formula  space group  case  theory  remark  result
TiVO₄  Pmma, No. 51  -  PBEsol  -  average DOS within approximately ±0.4 eV of the Fermi level 0.410 states/eV per atom; spin polarisation in the vicinity of the Fermi level 81.20 %; largest local magnetic moment (spin contribution) 0.820 μB
Pd₂PtCu₂  Pm, No. 6  -  HISS  doubtful: the k-mesh, or the interpolation on it, may be too coarse  average DOS within approximately ±0.4 eV of the Fermi level 0.526 states/eV per atom
A15 Cr₃Rh  -  -  optB86b-vdW  -  average DOS within approximately ±0.4 eV of the Fermi level 1.471 states/eV per atom
ZrMoS₄  P3̄m1, No. 164  nitrogen replacing sulfur (N(S)) (site 4 of 4), 1 in 32  r²SCAN+rVV10  -  average DOS within approximately ±0.4 eV of the Fermi level 0.213 states/eV per atom
PtAu₂Zn  P4/mmm, No. 123  indium replacing gold (In(Au)), 1 in 16  r²SCAN  -  average DOS within approximately ±0.4 eV of the Fermi level 0.204 states/eV per atom
CaZn₄Al₂  I4/mmm, No. 139  neutral nitrogen interstitial (Nᵢ), 28-atom cell  HSE06  -  average DOS within approximately ±0.4 eV of the Fermi level 0.286 states/eV per atom
La₆YSe₈  I4/mmm, No. 139  neutral lanthanum monovacancy (V(La)), 30-atom cell  vdW-DF  -  average DOS within approximately ±0.4 eV of the Fermi level 0.486 states/eV per atom
Hf₂VS₃Se₃  P1, No. 1  neutral selenium monovacancy (v(Se)) (site 2 of 3), 36-atom cell  rVV10  -  average DOS within approximately ±0.4 eV of the Fermi level 0.314 states/eV per atom; spin polarisation in the vicinity of the Fermi level 79.21 %; net magnetic moment of the simulation cell (spin only) 6 μB; largest local magnetic moment (spin contribution) 1.574 μB
Y₂Cu₂Te  P6̄m2, No. 187  manganese replacing copper (Mn(Cu)) (site 2 of 2), 25% Mn  r²SCAN  -  average DOS within approximately ±0.4 eV of the Fermi level 0.568 states/eV per atom; spin polarisation in the vicinity of the Fermi level -8.63 %; largest local magnetic moment (spin contribution) 3.690 μB
Sr₂VNbO₆  C2/m, No. 12  lutetium replacing strontium (Lu(Sr)), 1 in 6  TM  -  average DOS within approximately ±0.4 eV of the Fermi level 0.264 states/eV per atom; spin polarisation in the vicinity of the Fermi level 69.25 %; net magnetic moment of the simulation cell (spin only) 6.978 μB; largest local magnetic moment (spin contribution) 1.841 μB
Y₂MnPt₃Al₄  P4̄m2, No. 115  neutral manganese-on-platinum antisite defect (Mn(Pt)) (4-fold site), 30-atom cell  HSE06  -  average DOS within approximately ±0.4 eV of the Fermi level 0.471 states/eV per atom; spin polarisation in the vicinity of the Fermi level 2.39 %; net magnetic moment of the simulation cell (spin only) 15.47 μB; largest local magnetic moment (spin contribution) 4.136 μB
211 MAX phase Nb₂AlC  -  magnesium replacing aluminum (Mg(Al)), 12.5% Mg  HISS  -  average DOS within approximately ±0.4 eV of the Fermi level 0.285 states/eV per atom
Ti3FeCoZn  I4/mmm  -  r²SCAN  doubtful  average DOS within approximately ±0.4 eV of the Fermi level 0.604 states/eV per atom; spin polarisation in the vicinity of the Fermi level 33.18 %; largest local magnetic moment (spin contribution) 1.622 μB
Mg₃RhAg  Cmcm, No. 63  neutral carbon interstitial (Cᵢ), 30-atom cell  HSE06  -  average DOS within approximately ±0.4 eV of the Fermi level 0.322 states/eV per atom
Bi2Te3-type In2Te3  R-3m  Sb substituting for In, 1 in 14  rVV10  -  average DOS within approximately ±0.4 eV of the Fermi level 0.388 states/eV per atom
Mg3RhZn8  R3m  Sn substituting for Zn (site 3 of 4), 12.5% Sn  PBEsol  doubtful  average DOS within approximately ±0.4 eV of the Fermi level 0.304 states/eV per atom
Pd₈Cu₂In  C2/m, No. 12  -  PBEsol  -  average DOS within approximately ±0.4 eV of the Fermi level 0.963 states/eV per atom; Hill-averaged shear modulus GH 55.90 GPa; Hill-averaged Young's modulus 152.4 GPa; Hill-averaged Poisson ratio 0.363; aggregate compressional wave velocity VP 4.765 km/s; transverse sound velocity vt of the polycrystalline aggregate 2.210 km/s
NbMoRu6  P4/mmm  -  r²SCAN  -  average DOS within approximately ±0.4 eV of the Fermi level 0.997 states/eV per atom
ZrTi₂PdO  I4/mcm, No. 140  -  LDA  -  average DOS within approximately ±0.4 eV of the Fermi level 0.818 states/eV per atom
Cs₂TaBrI₅  I4mm, No. 107  tellurium replacing bromine (Te(Br)), 1 in 4  OFR2  -  average DOS within approximately ±0.4 eV of the Fermi level 0.679 states/eV per atom
Ta4WRu3  I4/mmm  -  HISS  -  average DOS within approximately ±0.4 eV of the Fermi level 0.466 states/eV per atom
LaCuO₃  R3̄c, No. 167  lead replacing copper (Pb(Cu)), 1 in 8  WC  -  average DOS within approximately ±0.4 eV of the Fermi level 0.282 states/eV per atom
Pt₃Si  Pnma, No. 62  -  MS1  -  average DOS within approximately ±0.4 eV of the Fermi level 0.328 states/eV per atom
B2 CoFe  Pm-3m  In substituting for Co, 1 in 16  BEEF-vdW  -  average DOS within approximately ±0.4 eV of the Fermi level 0.877 states/eV per atom; spin polarisation in the vicinity of the Fermi level -65.02 %; net magnetic moment of the simulation cell (spin only) 69.86 μB; largest local magnetic moment (spin contribution) 2.783 μB
Sr₂Rh₄BiSb₃  C222, No. 21  -  HISS  -  average DOS within approximately ±0.4 eV of the Fermi level 0.506 states/eV per atom
Al₅N₄As  Cm, No. 8  -  HSE06  -  average DOS within approximately ±0.4 eV of the Fermi level 0.083 states/eV per atom
HfOsP  P31m, No. 157  neutral phosphorus monovacancy (V(P)) (next to 3 Hf and 6 Os), 27-atom cell  HSE06  -  average DOS within approximately ±0.4 eV of the Fermi level 0.227 states/eV per atom
TaMoS₄  R3m, No. 160  antimony replacing tantalum (Sb(Ta)), 1 in 4  optB86b-vdW  doubtful  average DOS within approximately ±0.4 eV of the Fermi level 0.255 states/eV per atom
V₇Ni  I4/mmm, No. 139  manganese replacing nickel (Mn(Ni)), 1 in 4  PBEsol  -  average DOS within approximately ±0.4 eV of the Fermi level 1.119 states/eV per atom
Au4Ag7Sb  C2/m  -  LDA  -  average DOS within approximately ±0.4 eV of the Fermi level 0.259 states/eV per atom
Ti₂CuAl  P3m1, No. 156  neutral titanium monovacancy (V(Ti)) (site 4 of 4), 32-atom cell  HSE06  -  average DOS within approximately ±0.4 eV of the Fermi level 0.546 states/eV per atom
NbVMo₆  Amm2, No. 38  zirconium replacing niobium (Zr(Nb)), 1 in 4  PBEsol  -  average DOS within approximately ±0.4 eV of the Fermi level 0.549 states/eV per atom